Calculated properties

DFT (r2SCAN) predicts that Au₃GaSn (P2₁/m) has a formation energy of -0.1 eV/atom.